Calculated properties

When ordered Ta0.25Nb0.75Co2 [R3m] is calculated with DFT-LDA, the magnetic moment per atom is 0.0 μ_B/atom.
When the zirconium chromium nitride Zr2CrN [P63/mmc] is calculated with RPBE, the magnetic moment per atom is 0.5 μ_B/atom.
We ran DFT (PBE) on TiVI6 [P-31m] (+0.5% uniaxial strain along [0001]) and found that its magnetic moment per atom is 0.3 μ_B/atom.
When Mn2AuPd [Pmmm] is calculated with optB86b-vdW, the magnetic moment per atom is 0.0 μ_B/atom.
In experiments on unstrained FeCo (Pm-3m), the saturation moment per atom is 2.42 μB (ordered alloy). We ran PW91 on FeCo [Pm-3m] (on the lattice of FePd) and found that its magnetic moment per atom is 2.4 μ_B/atom.
When NbMn2 Laves phase is calculated with PW91, the magnetic moment per atom is 0.0 μ_B/atom.
When Sc3Ni4Si4 [Immm] is calculated with DFT (PBE), the magnetic moment per atom is 0.0 μ_B/atom.
We ran r2SCAN meta-GGA on the Rh-Co compound RhCo [R-3m] (at 12 GPa) and found that its magnetic moment per atom is 1.3 μ_B/atom.